N12 run on PbSnTe2 (P-1, no. 2), P-1-ordered (remark: doubtful: it includes the strain energy of another functional's geometry) finished: energy relative to the Amm2 order = 1.094 meV/atom